Simulation summary

Crystal	Space group	Case	Functional	Remark	Result
Sc6Sb3AsSe2	#12	neutral Se-on-Sc antisite defect (site 1 of 2), 36-site supercell	DFT (LDA)	-	mean density of states in a window of roughly ±0.4 eV centred on E_F 0.418 states/eV per atom
TiTaNbCo9	#38	neutral Co vacancy (next to 8 Co, 1 Nb, 1 Ta and 2 Ti), 24-site supercell	DFT (LDA)	-	mean density of states in a window of roughly ±0.4 eV centred on E_F 1.304 states/eV per atom
CuMn2Ge2	#51	-	HISS	-	mean density of states in a window of roughly ±0.4 eV centred on E_F 0.253 states/eV per atom; spin polarization around the Fermi energy 1.24 %; largest on-site spin moment 3.904 Bohr magnetons
MgY2Pd3Al4	P-4m2	-	SOGGA11	-	mean density of states in a window of roughly ±0.4 eV centred on E_F 0.593 states/eV per atom
Hf2TiSe4Te2	-	neutral Hf vacancy (next to 3 Se and 3 Te) in a sheet, 27-atom cell	HISS	-	mean density of states in a window of roughly ±0.4 eV centred on E_F 0.113 states/eV per atom
Au3Ag2In	#187	neutral In-on-Ag antisite defect, 24-site supercell	DFT-HSE06	-	mean density of states in a window of roughly ±0.4 eV centred on E_F 0.237 states/eV per atom
MgCo	Fd-3m	neutral Mg vacancy, 24-atom cell	TM	doubtful: the cells may differ in a second way, such as a distortion that only some of them made, so their differences needn't come from the stated change	mean density of states in a window of roughly ±0.4 eV centred on E_F 0.881 states/eV per atom; spin polarization around the Fermi energy -49.06 %
SrAu2ZnSn	I-4m2	Co substituting for Zn, 1 in 5	DFT-PBEsol	-	mean density of states in a window of roughly ±0.4 eV centred on E_F 0.523 states/eV per atom; spin polarization around the Fermi energy -14.27 %; M_tot per cell 0.952 Bohr magnetons; largest on-site spin moment 1.067 Bohr magnetons
Ti2W2C3	#160	neutral W-on-Ti antisite defect (6-fold site), 28-site supercell	DFT-PBEsol	-	mean density of states in a window of roughly ±0.4 eV centred on E_F 0.402 states/eV per atom
MgNi2P2	I4/mmm	Mn substituting for Ni, 1 in 10	SCAN+rVV10	-	mean density of states in a window of roughly ±0.4 eV centred on E_F 0.428 states/eV per atom
ordered W0.75Mo1.25N	#25	-	AM05	-	mean density of states in a window of roughly ±0.4 eV centred on E_F 0.653 states/eV per atom
TiGa6	#194	-	HISS	-	mean density of states in a window of roughly ±0.4 eV centred on E_F 0.285 states/eV per atom
Hf2Pd9Bi	#123	neutral interstitial C atom, 24-site supercell	TM	-	mean density of states in a window of roughly ±0.4 eV centred on E_F 0.421 states/eV per atom
Pd2B	#58	Bi-for-Pd substitution, on 1 of 16 sublattice sites	TM	-	mean density of states in a window of roughly ±0.4 eV centred on E_F 0.264 states/eV per atom
RhPtNi2Ge2	#99	Al-for-Ge substitution (next to 4 Ni, 4 Pt and 1 Rh), 25% Al doping	DFT-r2SCAN	-	mean density of states in a window of roughly ±0.4 eV centred on E_F 0.560 states/eV per atom
VTaC2	#12	-	TM	-	mean density of states in a window of roughly ±0.4 eV centred on E_F 0.443 states/eV per atom
CaY2HfAs4	#10	neutral Y vacancy (site 1 of 2), 32-site supercell	r2SCAN+SOC	-	mean density of states in a window of roughly ±0.4 eV centred on E_F 0.287 states/eV per atom
Ba4SrGaAl5	P-6m2	In substituting for Ga, 1 in 4	DFT (LDA)	-	mean density of states in a window of roughly ±0.4 eV centred on E_F 0.665 states/eV per atom
Cu2Sb-type manganese aluminum germanide	#129	As-for-Al substitution, on 1 of 8 sublattice sites	LDA+SOC	-	mean density of states in a window of roughly ±0.4 eV centred on E_F 0.712 states/eV per atom; M_tot per cell 15.3 Bohr magnetons; largest on-site spin moment 1.944 Bohr magnetons
BaPt4Pd8	C2/m	neutral Pd interstitial, 26-atom cell	r2SCAN+D3(BJ)-ATM	-	mean density of states in a window of roughly ±0.4 eV centred on E_F 1.017 states/eV per atom
Ti5InGa2	#140	neutral Ga vacancy, 32-site supercell	r2SCAN+D3(BJ)-ATM	-	mean density of states in a window of roughly ±0.4 eV centred on E_F 1.069 states/eV per atom
CaPdNiAl5	#44	-	HSE03	-	mean density of states in a window of roughly ±0.4 eV centred on E_F 0.295 states/eV per atom
MoFe4Rh	#216	-	DFT-PBEsol	doubtful	mean density of states in a window of roughly ±0.4 eV centred on E_F 0.997 states/eV per atom; spin polarization around the Fermi energy 12.27 %; largest on-site spin moment 1.557 Bohr magnetons
Ta2VMoC2	P3m1	Zr substituting for V, 1 in 4	r2SCAN+rVV10	doubtful: the average over energy may be far from the value at the Fermi level itself, and can even change the other way	mean density of states in a window of roughly ±0.4 eV centred on E_F 0.397 states/eV per atom
WSTe	#216	-	r2SCAN+D3(BJ)	-	mean density of states in a window of roughly ±0.4 eV centred on E_F 0.626 states/eV per atom
Pd7Au3Zn2	#69	-	r2SCAN+D3(BJ)+SOC	-	mean density of states in a window of roughly ±0.4 eV centred on E_F 0.637 states/eV per atom
CaTaAs2	#166	Si-for-As substitution, on 1 of 14 sublattice sites	DFT-PBEsol	-	mean density of states in a window of roughly ±0.4 eV centred on E_F 0.438 states/eV per atom
Ba5InAl5	#187	Ga-for-Al substitution (4-fold site), on 1 of 15 sublattice sites	DFT-PBEsol	-	mean density of states in a window of roughly ±0.4 eV centred on E_F 0.660 states/eV per atom
Mn4CrO8	C2/m	Zn substituting for Mn (site 2 of 3), 1 in 8	r2SCAN+rVV10	not the ground state	mean density of states in a window of roughly ±0.4 eV centred on E_F 0.138 states/eV per atom; spin polarization around the Fermi energy 13.76 %; M_tot per cell 31 Bohr magnetons; largest on-site spin moment 4.161 Bohr magnetons
Y8SiAs4S3	#166	-	optB88-vdW	-	mean density of states in a window of roughly ±0.4 eV centred on E_F 0.240 states/eV per atom
NbPtB	#63	neutral B vacancy, 30-site supercell	HSEsol	-	mean density of states in a window of roughly ±0.4 eV centred on E_F 0.339 states/eV per atom
Zr3Cr8Al	#156	-	r2SCAN+SOC	-	mean density of states in a window of roughly ±0.4 eV centred on E_F 0.942 states/eV per atom